Computed values

We ran DFT-LDA on ZnSnO2 (space group P4mm, no. 99) (remark: doubtful: the cell is unstable against strain in DFT) and found that its C11 is 104.6 GPa, its C12 is 94.13 GPa, its C13 is 7.73 GPa, its C33 is 19.49 GPa and its C44 is -8.30 GPa. We ran SevenNet-l3i5 (machine-learned potential) on CdPbTe2 (space group P3m1, no. 156) and found that its C11 is 35.30 GPa, its C12 is 21.53 GPa, its C13 is 20.47 GPa, its C33 is 44.27 GPa and its C44 is 0.35 GPa.